Simulation summary

Al_{Hf}-F_{O} in ferroelectric orthorhombic HfO2 (charge +1, spin 1/2, on the O site with 3 Hf at a mean 2.10 Å, about C1 symmetry, nucleus: Hf with 7 O at 2.08 to 2.24 Å, 3.6 Å from the atom with the most spin) was studied in DD-PBE0 on HSE06 geometries (remark: a lower, rearranged state exists; the electron may be partly the host's own; the isotropic part lacks core polarization), where its A_iso(¹⁷⁷Hf) equals -9.26 MHz and its dipolar ¹⁷⁷Hf hyperfine coupling constant T (A∥ = a_iso + 2T) equals 0.28 MHz.

Ti_{Hf}-Y_{Zr} in ordered Hf0.5Zr0.5O2 (Pc) (polar orthorhombic phase, Hf and Zr in alternate (001) planes, charge 0, spin 1/2, about C1 symmetry, nucleus: Hf with 7 O at 2.09 to 2.25 Å, 2.11 Å from the atom with the most spin) was studied in DD-PBE0 on HSE06 geometries (remark: hardly checked against measurements for such a metal; a lower, rearranged state exists; the isotropic part lacks core polarization), where its A_iso(¹⁷⁷Hf) equals -13.6 MHz and its dipolar ¹⁷⁷Hf hyperfine coupling constant T (A∥ = a_iso + 2T) equals -0.36 MHz.